| Compound | Space group | Case | Functional | Remark | Result |
|---|---|---|---|---|---|
| Ir(CH₂CHCH₂)₃* → Ir(CH₂CHCH₂)₂(CH₂CCH₂)* + H* on Ir(111) precovered with 5.0 O/nm² | - | 1.61 nm² cell | RPBE//rev-vdW-DF2 | the reactant is unbound in this method, so this means little | activation barrier from the adsorbed reactant 0.50 eV |
| Al2SbAs | P-4m2 | Be on Al's site, an ordered alloy | r²SCAN+rVV10 with HSE06 band edges | spin-orbit coupling matters here, and is left out; may be too deep; only probably shallow; this method missed its lab check | transition level above valence band (0/-1) 0.11 eV; transition level below conduction band (0/-1) 1.22 eV |
| second intermediate in the aqueous oxidation of the Si-Ge bond of Si(GeH3)(OH)F-GeH3 (a cluster model of SiGe) by HO2⁻ | - | 3 further explicit waters, etchant at 1 mol/L, multistep oxidation; at this point: with the bond broken and a new group on the center | ωB97M-V/SMD//B3LYP-D4 | - | intrinsic atomic orbital charge on the central Si 1.61 e; intrinsic atomic orbital charge on the leaving Ge -0.35 e |
| Hf_Zn defect near the interface between amorphous HfO₂ and the amorphous InGaZn₄O₇ beneath it | - | 7.0 Å into the amorphous InGaZn4O7 from interface 1, at a site bonded to 4 O | TASK | one site in one model; shallow levels aren't counted | stable charge across the gap of amorphous InGaZn4O7 2 e |
| Ga₂O₃ in the amorphous state | - | O atom (bonded to 3 Ga; 2.23 Å from the defect) at an O vacancy with one H 2.3 Å away (charge -1; as H on metal; the missing O was bonded to 3 Ga; the metals nearest to the vacant site are Ga at 1.0 Å, Ga at 1.7 Å, Ga at 3.0 Å, Ga at 3.5 Å and Ga at 3.6 Å) | r2SCAN | such values missed their lab check; a learned potential made the glass; metals trap two of the electrons; includes a lasting rearrangement of the glass; the sign means little, as η is near 1 | quadrupole coupling C_Q of ¹⁷O 3.84 MHz; field-gradient asymmetry η 1 |
| hafnon (hafnium(IV) silicate) | - | (V(O)–La(Hf)) defect complex, charge +2, spin 1/2, about C1 symmetry | PBEsol on HSE06 geometries | the defect's images may have set the spin's place | net spin on all the Hf atoms -0.01 electrons; net spin on all the La atoms 0.01 electrons; net spin on all the O atoms 1.01 electrons; net spin on all the Si atoms -0.01 electrons |
| reaction Ru(cymene)(chd)* → Ru(chd)* + cymene* on Ru(10-15) precovered with 5.9 CO per nm² | - | 1.69 nm² cell, chd: 1,3-cyclohexadiene, cymene: p-cymene | RPBE//rev-vdW-DF2 | an adsorbate's ring lies on the surface, and has nearly left its metal; the barrier may be too high, as the path starts above the reactants' lowest state; only an estimate, as no saddle converged; the reactant is unbound in this method, so this means little | activation barrier from the adsorbed reactant 1.49 eV |
| bare monoclinic HfO2(001) | - | surface Hf atom (bonded to 6 O; 0.8 Å below the adsorbate-free surface's top heavy atom) beside intact adsorbed SiMe3Cl, coverage 0.95 per nm² | r²SCAN+rVV10 | the surface is metastable, as it has a lower form; at best metastable, as a reacted form is lower; a bond of the surface opens | shortest bond length Hf-O 2.02 Å; longest bond length Hf-O 2.27 Å |
| HfCp(NMe2)3 adsorbed on θ-TaN(0001), with a full layer of NH in the places of the next N | - | coverage 1.12 per nm², intact | vdW-DF2 | not checked against measurements; an idealized termination | adsorption energy (negative if bound) -0.83 eV |
| gaseous AlF3(OMe2) | - | name: (dimethyl ether)trifluoroaluminium | G0W0@ωB97X-D3(BJ)//ωB97X-D3(BJ) | not checked against measurements | binding energy of occupied level 2 (counted from the highest, with levels of like energy grouped) 13.9 eV; binding energy of occupied level 3 (counted from the highest, with levels of like energy grouped) 14.4 eV; binding energy of occupied level 4 (counted from the highest, with levels of like energy grouped) 14.7 eV; binding energy of occupied level 5 (counted from the highest, with levels of like energy grouped) 15.1 eV; binding energy of occupied level 6 (counted from the highest, with levels of like energy grouped) 15.5 eV; binding energy of occupied level 7 (counted from the highest, with levels of like energy grouped) 15.6 eV |
| (101)-oriented alpha-cristobalite SiO₂ with 4.9 Q3 Si-OH surface sites per nm² | - | band of the bend of OH bonded to Si (mixed with the Si-O stretch of OH bonded to Si; the lower in wavenumber of 2 such; one mode per cell) at the reacting site before the step Hf-O-H* + AlMe3 → Hf-O-AlMe2* + CH4 (earlier: HfCl4 binds at O-H and loses Cl as HCl, then H2O replaces the grafted group's Cl with OH, releasing HCl (three times)), 1.6 nm² cell | rev-vdW-DF2 | not checked against measurements | infrared intensity (per cell, field normal to the surface) 3.5 km/mol |
| [Hf(OH)₆]²⁻(aq) + C₉H₇NO(aq) ⇌ [Hf(C₉H₆NO)(OH)₅]²⁻(aq) + H₂O | - | ligand, in any protonation state: 8-hydroxyquinolinate | PBE0-D3(BJ)/SMD//B3LYP-D4 with 12 explicit outer waters | not checked against measurements, and ωB97M-V/SMD's mean absolute error on binding constants is 2.5 log units; a structure keeps a stray imaginary mode | log10 of the equilibrium constant at 25 °C 6.6 |
| elemental silicon (Si) | - | (Fᵢ–As(Si)) defect complex, net spin 0 μB at charge +2 and 1 μB at charge +1 | HSE06 | one charge is never the lowest (negative U); the pair isn't bound at some charges | transition level above valence band (+2/+1) 0.70 eV; transition level below conduction band (+2/+1) 0.44 eV |
| CH₃OH(ads) → CH₃(ads) + OH(ads) on ethylbenzene-precovered Mo(110) (1.7 PhEt per nm²) | - | 1.75 nm² cell, PhEt: ethylbenzene | rev-vdW-DF2 | not checked against measurements; the search may have missed a lower arrangement of the layer | reaction energy (each species adsorbed separately) -1.94 eV |
| NO/Si₀.₅Ge₀.₅(100) with OH bonded to the dimer Si and H bonded to the dimer Ge, alternating from side to side along the row | - | coverage 0.82 per nm², intact | r²SCAN+rVV10 | not checked against measurements; one random arrangement of the alloy; at best metastable, as a reacted form is lower in r2SCAN+rVV10 | adsorption energy (negative if bound) -0.26 eV |
| aluminium nitride (AlN) | - | Au(Al), charge -1, spin 1/2, about C3v symmetry, nucleus: N with 4 Al at 1.88 to 1.91 Å, 4.78 Å from the atom with the most spin, mean of 3 alike | r²SCAN on HSE06 geometries | - | quadrupole coupling eQVzz/h of ¹⁴N -0.13 MHz; net spin on the atom (in its Voronoi cell) 0.016 electrons |
| amorphous In-Ga oxide (In:Ga = 1:5) | - | O atom (bonded to 1 In and 2 Ga at 1.86 to 2.07 Å), defect-free, quenched sample 4 | r2SCAN | such values missed their lab check; a learned potential made the glass | quadrupole coupling C_Q of ¹⁷O 5.62 MHz; field-gradient asymmetry η 0.48 |
| Hf(cyclo[CCHCHCHCH])Cl adsorbed on Hf/N-terminated HfN(100) | - | - | rev-vdW-DF2 | this method missed its lab check | formation energy (against Hf(s), CH4(g), HCl(g) and H2(g)) 2.11 eV |
| quartz-type germanium(IV) oxide | - | (Hᵢ–N(O)) defect complex, charge 0, C1 symmetry, local vibrational mode: the highest of 3, mainly a stretch of N-H | HSE06 at r²SCAN's lattice | - | harmonic wavenumber 3481 cm-1 |
| nitrogen vacancy near the a-Al₂O₃/a-Si₃N₄ interface | - | 5.2 Å into the amorphous Si3N4 from interface 2, at a site bonded to 3 Si | HSE06 | one site in one model; one charge is only metastable; the defect moves or rebonds away from this site; its rebonding leaves an atom further out short of a bond; not converged with the cell's size; this method missed its lab check; includes rebonding | vertical level above valence band of amorphous Si3N4 (charge +2 to +3) -0.03 eV; mass-weighted displacement ΔQ between the charge states (+3/+2) 7.0 amu^½ Å |
| amorphous In-Ga-Zn oxide (In:Ga:Zn = 3:2:1) | - | O atom (bonded to 2 In and 1 Zn; to 2 In and 2 Zn without the defect; 3.17 Å from the defect) at an O vacancy (charge +2; the missing O was bonded to 1 In, 1 Ga and 2 Zn; nearest metals Ga at 2.3 Å, Zn at 2.3 Å, Zn at 2.5 Å, In at 2.6 Å and Zn at 3.1 Å) | r2SCAN | not checked against measurements; a learned potential made the glass; without the cell's charged background, about 0.2 eV higher per unit of positive charge; with the core hole its sign may differ | initial-state O 1s binding-energy shift (relative to its element's mean in the defect-free film) -0.30 eV; initial-state O 1s binding-energy shift (relative to the same atom without the defect) -0.17 eV |
| Si-Si scission of SiF₃-SiH₂PH₂ by HF₂⁻, aqueous phase, P:Si cluster model | - | 3 further explicit waters, etchant at 1 mol/L, associative path | LC-ωPBE-D3(BJ)/SMD//B3LYP-D4 | this method missed its lab check | Gibbs energy of the first intermediate relative to the separated reactants (adduct, 25 °C) -14.0 kJ/mol; Gibbs energy of the second transition state relative to the separated reactants (Si-F forms and H transfer, 25 °C) 10.2 kJ/mol; Gibbs energy of the second intermediate relative to the separated reactants (adduct, 25 °C) -1.0 kJ/mol; Gibbs energy of the third transition state relative to the separated reactants (Si-Si breaks, 25 °C) 60.3 kJ/mol; Gibbs energy of the third intermediate relative to the separated reactants (with the bond broken and a new group on the center, 25 °C) 42.8 kJ/mol; Gibbs energy of the product complex relative to the separated reactants (25 °C) -135.2 kJ/mol |
| the reaction MoH2Cp2(g) + 4 Si2Cl6(g) → MoSi2(s) + 6 SiCl4(g) + 14/3 C2H2(g) + 2/3 CH4(g) | - | - | CCSD(T) with measured sublimation enthalpies and rev-vdW-DF2's formation energy of the solid | - | reaction enthalpy at 298 K 5.33 eV |
| near-interface N vacancy in Si₂N₂O/Si(001) | - | 2.4 Å into the amorphous Si2N2O from interface 1, at a site bonded to 3 Si | r2SCAN | one site in one model; shallow levels aren't counted; the defect moves or rebonds away from this site | stable charge across the gap of Si 1 e |
| interstitial Rh atom in borosilicate glass with a B:Si ratio of 4:15 | - | charge 0, mean over cells | r2SCAN | the glass is a bond-switching model | Bader charge of Rh (at the start of migration) 0.22 e; net spin moment (at the start of migration) 1 μB; distance from Rh to its nearest atom (at the start of migration) 2.10 Å; strain energy of the glass (at the start of migration) 1.04 eV |
| alpha-calcium difluoride | - | Ga(Ca) | DD-RSH-CAM | the host's gap may be too wide; this method missed its lab check | transition level above valence band (-1/-3) 12.14 eV; transition level below conduction band (-1/-3) 1.20 eV; transition level above valence band (-3/-4) 12.16 eV; transition level below conduction band (-3/-4) 1.19 eV |
| amorphous gallium-zinc oxide (1:2 Ga:Zn) | - | Zn atom (bonded to 4 O; 3.78 Å from the defect) at an O vacancy holding one H (charge +1; as H on metal; the missing O was bonded to 3 Ga; nearest metals Ga at 1.8 Å, Ga at 1.9 Å, Ga at 2.5 Å, Zn at 3.4 Å and Zn at 3.6 Å) | r2SCAN | not checked against measurements; a learned potential made the glass; includes a lasting rearrangement of the glass; without the cell's charged background, about 0.2 eV higher per unit of positive charge; with the core hole its sign may differ | initial-state Zn 1s binding-energy shift (relative to its element's mean in the defect-free film) 0.15 eV; initial-state Zn 1s binding-energy shift (relative to the same atom without the defect) 0.42 eV |
| amorphous gallium-zinc oxide (2:1 Ga:Zn) | - | Ga atom (bonded to 4 O at 1.83 to 1.90 Å), defect-free, quenched sample 4 | r2SCAN | such values missed their lab check; a learned potential made the glass | quadrupole coupling C_Q of ⁷¹Ga 19.2 MHz; field-gradient asymmetry η 0.34 |
| Ge_Mg-doped MgZnO₂ (Pmc2_1, 3.12% of Mg sites, 6.6×10^20 cm^-3) | - | ordered alloy, periodic array of neutral dopants, at the undoped r2SCAN lattice, no spin-orbit coupling | LAK on r²SCAN geometries | not checked against measurements | calculated mean energy of the second-lowest impurity band in the gap (above the valence band edge) 1.53 eV; calculated bottom of the second-lowest impurity band in the gap (above the valence band edge) 1.46 eV; calculated top of the second-lowest impurity band in the gap (above the valence band edge) 1.55 eV; filling of the second-lowest impurity band in the gap 100 %; share on Ge of the second-lowest impurity band in the gap 29 %; share on Ge's neighbors of the second-lowest impurity band in the gap 53 % |
| Ca-substituted ZnS in the rocksalt structure (Ca cation-site fraction 41.7%) | - | stress-free, one quasi-random Zn28Ca20S48 cell | r²SCAN+rVV10 | this method missed its lab check | energy relative to the wurtzite phase 40.1 meV per formula unit |
| tetragonal (P42/nmc) ZrO2 with Pr on 18.8% of the cation sites and compensating vacancies on 4.69% of the O sites | - | stress-free, one quasi-random Zr26Pr6O61 cell | r²SCAN+rVV10 | the tetragonal cell is distorted, and is tetragonal only on average; nearer to cubic than to tetragonal | effective coordination number of Pr 7.5; mean bond length of Pr 2.419 Å; effective coordination number of Zr 6.6; mean bond length of Zr 2.150 Å; effective coordination number of O 3.4; mean bond length of O 2.177 Å |
| a single Co adatom on Ta(110) with Mn in a quarter of its top layer | - | - | RPBE | not checked against measurements; a lower route may have been missed; a lower site may have been missed; the adatom is partly embedded, or the surface buckles under it; functionals disagree on its spin; the clean slab's structure differs between functionals; the added element's arrangement is assumed | hopping diffusion barrier in the easiest direction 0.732 eV |